Calculated properties

* PbGe2SiO8 [C2]: MACE-MPA-0 (machine-learned potential) bulk elastic modulus 15 GPa
* diindium pentatelluride [I4/m]: LDA bulk elastic modulus 23 GPa
* MgHg2S3 [P3m1]: r2SCAN bulk elastic modulus 58 GPa
* cubic diamond (carbon): CHGNet 0.3.0 (machine-learned potential) bulk elastic modulus 318 GPa [experimental value: bulk modulus 442 GPa (diamond)]